Simulation summary

Compound & Space group & Theory & Result \\
\hline
BiYO3 & #148 & r2SCAN shifted to the HSE06 gap & n_⊥c (λ = 589 nm) 2.27; index of refraction for c-polarized light (589 nm) 2.23 \\
Sr8P5F & #82 & r2SCAN+rVV10 & in-plane (ab) hole effective mass 0.78 m_e; hole effective mass along c 1.3 m_e \\